Calculations on Sr2Pd4CuGa3 in #115 with DFT (r2SCAN) yield a resistivity times mean free path along worst axis of 25.8 ×10⁻¹⁶ Ω m².
With r2SCAN+SOC, we obtain for C6H9N3O5 in #2 a valence spin splitting of 0.00 meV, a valence spin splitting coefficient α of 0.00 eV Å, a conduction spin splitting of 0.00 meV and a conduction spin splitting coefficient α of 0.00 eV Å.
With r2SCAN+rVV10, we obtain for Y5PtBi2 in #62 a net magnetic moment of 0.14 μB/atom.
With DFT (r2SCAN), we obtain for CaLa2ThN4 in #139 a mean electron effective mass of 0.37 m_e.
Calculations on Rb2CaCd2O4 in C2/m with DFT (r2SCAN) yield a nearest neighbours (Cd–O) of 2.08 Å, a nearest neighbours (Ca–O) of 2.44 Å and a nearest neighbours (Rb–O) of 2.76 Å.
With DFT (r2SCAN), we obtain for Fe6Ni5Rh in #65 a magnetisation of 1.81 T and a spin polarisation at Fermi level of -57 %.
Calculations on MgGa3 in #221 with DFT (r2SCAN) yield a unscreened plasma energy of free electrons of 9.85 eV, a lowest plasmon of 13.69 eV, a plasmonic quality −ε1/ε2 at 633 nm of 2.6, a sunlight absorbed by an opaque piece of 11 %, a daylight through a 10 nm film of 12 % and a mean interband ε2 from 800 to 2500 nm of 96.
With r2SCAN+U, we obtain for ErVF6 in Fm-3m a mean electron effective mass of 5.90 m_e.
With DFT (r2SCAN), we obtain for Ba2Mg3AlSn4 in #115 an electrons per atom (filled shells, Ba 5p) of 6.0, a band centre from the Fermi level (filled shells, Ba 5p) of -14.29 eV, an electrons per atom (filled shells, Al 3p) of 2.2, a band centre from the Fermi level (filled shells, Al 3p) of -3.76 eV, an electrons per atom (filled shells, Sn 5s) of 1.6 and a band centre from the Fermi level (filled shells, Sn 5s) of -7.46 eV.
With DFT (r2SCAN), we obtain for Y5RuAu2 in Pbam a bulk modulus of 72 GPa.
With DFT (r2SCAN), we obtain for Sc2Zr in C2/m a resistivity times mean free path along worst axis of 30.8 ×10⁻¹⁶ Ω m² and a spin polarisation of current of 24 %.
With DFT (r2SCAN), we obtain for Y2FeIr4Ge3 in #115 a sizes of spin moments (with spin-orbit coupling, Fe) of 2.95 μB.
Calculations on LiTaO3 in R3m with hybrid DFT (HSE06) yield a calculated least direct gap of 5.60 eV, a calculated band gap with spin-orbit coupling of 4.49 eV and a calculated least direct gap with spin-orbit coupling of 5.48 eV. In experiments on LiTaO3 (R3c), the smallest direct gap is 4.9 eV (298 K) and the band gap is 4.7 eV.
Calculations on Cs3Ag2PbCl9 in #164 with r2SCAN+rVV10 yield a volume of 28.8 Å³/atom.
Calculations on double perovskite Y2CoRuO6 with DFT (r2SCAN) yield a mean spins with what they induce (Co) of 2.89 μB and a mean spins with what they induce (Ru) of 1.91 μB.
With DFT (r2SCAN), we obtain for Sc2Pt3Cu2 in C2/m a quadrupole coupling size (Cu) of 16.0 MHz and a highest NQR line (Cu) of 9.15 MHz.
Calculations on C11H13FO4 in C2 with r2SCAN+rVV10 yield a distance to the next valence band of 0.00 eV.
Calculations on BaIr2GaP in #107 with DFT (r2SCAN) yield a resistivity times mean free path along worst axis of 42.6 ×10⁻¹⁶ Ω m².
With DFT (r2SCAN), we obtain for NbNi14Sb in P4/mmm a states at Fermi level with spin-orbit coupling of 1.20 per eV per atom.
Calculations on In4GaBi3 in #12 with r2SCAN+rVV10 yield a resistivity times mean free path along worst axis of 18.5 ×10⁻¹⁶ Ω m².
With DFT (r2SCAN), we obtain for CoInAs in Pmn21 a permittivity at 633 nm (ε1) of 11 and a permittivity at 633 nm (ε2) of 26.
With DFT (r2SCAN), we obtain for Y2C2Te in #15 a shear modulus of 38.6 GPa, a Young's modulus of 99.3 GPa, a Poisson ratio of 0.29, a density of 5.41 g/cm³, a hydrostatic bulk modulus of 77.5 GPa and a universal anisotropy index of 1.2.
Calculations on BiF3 in #63 with r2SCAN+rVV10 yield an energy above hull of 54 meV/atom, a cohesive energy of 3.92 eV/atom, a density of 8.58 g/cm³ and a formation energy with spin-orbit coupling of -2.466 eV/atom. Experimentally, BiF3 (phase not stated) has a cohesive energy of 3.47 eV per atom (heats of formation), a density of 8.25 g/cm³ (293 K) and a formation enthalpy of -909.2 kJ/mol, or -2.356 eV/atom (298.15 K).
With DFT (r2SCAN), we obtain for La2IrAu in P21/m an electrons per atom (filled shells, Au 5d) of 9.5 and a band centre from the Fermi level (filled shells, Au 5d) of -5.08 eV.